tetragonal Y2CoGa8 [P4/mmm], -2% uniaxial deformation along [001] by PBE → mean density of states in a window of roughly ±0.4 eV centred on E_F 0.366 states/eV per atom, strain energy E_s 2.845 meV atom⁻¹, σ (uniaxial, tension positive) -2.482 GPa
orthorhombic Nb2WMoSe8 [Pmm2], -2.25% uniaxial deformation along [001] by GFN1-xTB (tight binding) → mean density of states in a window of roughly ±0.4 eV centred on E_F 0.571 states/eV per atom, strain energy E_s 3.706 meV atom⁻¹, σ (uniaxial, tension positive) -2.642 GPa